DFT results

RPBE//r²SCAN+rVV10 gives the reaction Hf* + 4 F* + 3 HCOOH(g) → Hf vacancy + HfF(HCOO)3(g) + 3 HF(g) at a top Hf atom (originally bonded to 6 F; already out on the surface, 6.3 Å from its lattice site) on fluorinated monoclinic HfO2(-111), with 18.3 F per nm² (in a rebuilt form of the surface, 1.31 nm² cell) (remark: r2SCAN+rVV10 missed its lab check on which materials etch; the surface has many rebuilt forms, and lower ones may exist; the surface is metastable, as it has a lower form) an overall reaction energy per removed atom of 2.09 eV.